| Compound | Space group | System | Theory | Nearest-neighbor Ru-P distance (charge state -2) [Å] | Ru displacement from the ideal lattice site, charge state -2 [Å] |
|---|---|---|---|---|---|
| cubic ordered Ga0.25Al0.75P | P-43m | Ru dopant on an Al site, an ordered alloy | DD-RSH-CAM | 2.36 | 0.00 |